## CaNb2O4 in Pbcm, No. 57
an independent-particle absorption spectrum (r2SCAN+rVV10, shifted to HSE06's gap) results
calculated height of the onset of absorption above the band gap: 0.22 eV
birefringence at 589 nm: 1.270
refractive index at 589 nm: 3.10

## ZnGa4Se5 in P-3m1
an independent-particle absorption spectrum (r2SCAN, shifted to HSE06's gap) results
calculated height of the onset of absorption above the band gap: 0.30 eV
birefringence at 589 nm: 0.033
refractive index at 589 nm: 2.89

## GaO in Pbca, gap: G0W0, wavelength: 589, thickness: 500
an independent-particle absorption spectrum (r2SCAN, shifted to G0W0's gap) results
calculated height of the onset of absorption above the band gap: 0.02 eV
refractive index at 589 nm: 1.98
birefringence at 589 nm: 0.140

## K2Te2 in Pbam
an independent-particle absorption spectrum (r2SCAN+rVV10, shifted to HSE06's gap) results
calculated height of the onset of absorption above the band gap: 0.69 eV
birefringence at 589 nm: 0.287
refractive index at 589 nm: 2.25

## As2CoFe2P4 in P-1, No. 2, gap: G0W0, wavelength: 248, thickness: 500
an independent-particle absorption spectrum (r2SCAN, shifted to G0W0's gap) results
calculated height of the onset of absorption above the band gap: 0.14 eV
refractive index at 248 nm: 2.72
birefringence at 248 nm: 0.789

## Cr2MoO6 in P42/mnm, No. 136, gap: G0W0, wavelength: 589, thickness: 500
an independent-particle absorption spectrum (r2SCAN+U, shifted to G0W0's gap) results
calculated height of the onset of absorption above the band gap: 0.41 eV
refractive index at 589 nm: 3.20
birefringence at 589 nm: 0.621

## NaO6VWY in P21, No. 4, gap: own, wavelength: 589, thickness: 30
r2SCAN+U results
calculated height of the onset of absorption above the band gap: 0.17 eV
calculated Kane energy of the transition across the least direct gap: 0.05 eV
refractive index at 589 nm: 0.53
birefringence at 589 nm: 0.233

## Mg3As2I12 in P2/m
an independent-particle absorption spectrum (r2SCAN, shifted to HSE06's gap) results
calculated height of the onset of absorption above the band gap: 0.21 eV
birefringence at 589 nm: 0.229
refractive index at 589 nm: 2.54

## As2ClGa2H2I in Pm, No. 6
an independent-particle absorption spectrum (r2SCAN, shifted to HSE06's gap) results
calculated height of the onset of absorption above the band gap: 0.27 eV
birefringence at 589 nm: 0.517
refractive index at 589 nm: 2.65

## AlO4Sb in P-421m, No. 113
an independent-particle absorption spectrum (r2SCAN, shifted to G0W0's gap) results
calculated height of the onset of absorption above the band gap: 2.12 eV
birefringence at 589 nm: 0.074
refractive index at 589 nm: 1.85

## Br3O3Ta2 in Amm2, No. 38, gap: G0W0, wavelength: 589, thickness: 500
an independent-particle absorption spectrum (r2SCAN, shifted to G0W0's gap) results
calculated height of the onset of absorption above the band gap: 0.31 eV
refractive index at 589 nm: 1.95
birefringence at 589 nm: 0.185

## AsBr4I3Mg2 in P-3, No. 147
an independent-particle absorption spectrum (r2SCAN, shifted to HSE06's gap) results
calculated height of the onset of absorption above the band gap: 0.07 eV
birefringence at 589 nm: 0.170
refractive index at 589 nm: 2.04